Simulation summary

1. ordered Hf0.5Zr0.5O2 [P-4m2], (001) plane strained biaxially by +1.6%, remaining dimensions unchanged: DFT (LDA) effective mass of electrons 0.81 m_0
2. NbRuCo2 [P4/mmm]: PET-OMat-S (machine-learned potential) lowest zone-center optical phonon frequency (negative if imaginary) 153.7 cm⁻¹
3. CoBrCl, sheet: DFT (r2SCAN) largest on-site spin moment 2.619 Bohr magnetons
4. W2Ni3Si [P63/mmc]: DFT (PBE) cell length a 4.746 Å, unit cell dimension c 7.539 Å
5. ordered Sc0.75Al0.25N [R-3m]: DFT (PBE) (remark: doubtful: it includes the strain energy of another functional's geometry) ΔHf -1.94 eV atom⁻¹
6. ordered NaCrP0.25As0.75 [Pmm2]: DFT (PBEsol) total magnetic moment per atom 0.75 Bohr magnetons per atom
7. altaite (lead telluride): hybrid DFT (HSE06) calculated smallest direct gap 1.096 eV [expt.: smallest direct gap 0.32 eV (rocksalt, 300 K)]
8. ScB5N6 [P-6m2]: r2SCAN+D3(BJ) density of electronic states g(E) within roughly 0.4 eV on either side of the Fermi level 0.119 states/eV per atom
9. Ti4AlC2As [P-6m2], +2% [1-100] uniaxial strain: DFT (r2SCAN) density of electronic states g(E) within roughly 0.2 eV on either side of the Fermi level 0.505 states/eV per atom, energy difference ΔE with respect to the unstrained lattice 2.733 meV per atom, longitudinal stress in uniaxial tension (+) or compression (−) 3.787 GPa
10. MnCdZn2O4 [P3m1], cell parameters taken from MgCdZn2O4: DFT (PBE) density of electronic states g(E) within roughly 0.2 eV on either side of the Fermi level 0.102 states/eV per atom, spin polarization near the Fermi level 66.43 %, largest on-site spin moment 4.277 Bohr magnetons
11. monoclinic zirconia, (001) plane strained biaxially by +2%, remaining dimensions unchanged: DFT (PBEsol) energy difference ΔE with respect to the unstrained lattice 14.09 meV per atom, average in-plane stress (tensile positive) 9.402 GPa
12. Mg5ZnO6 [C2/m], +2% (001) biaxial strain: DFT (PBE) calculated energy gap 3.27 eV
13. Ge [Ia-3], at 2.5 GPa: DFT (PBEsol) density of electronic states g(E) within roughly 0.2 eV on either side of the Fermi level 0.205 states/eV per atom
14. Hg2ZnTe3 [C2], +2% (100) biaxial strain: DFT (r2SCAN) energy difference ΔE with respect to the unstrained lattice 1.908 meV per atom, average in-plane stress (tensile positive) 0.480 GPa
15. CuGaAsCl [I212121]: DFT (PBE) cell length a 5.794 Å, lattice parameter b 5.955 Å, unit cell dimension c 10.76 Å, mass per unit volume 4.360 g/cm3, mean NN distance 2.417 Å, shortest As nearest-neighbour distance 2.336 Å
16. ZrAgSi2 [P4/nmm], shear strain of +1.8% between the [110] and [001] directions: DFT (PBEsol) density of electronic states g(E) within roughly 0.2 eV on either side of the Fermi level 0.406 states/eV per atom, energy difference ΔE with respect to the unstrained lattice 1.442 meV per atom, shear stress component 1.552 GPa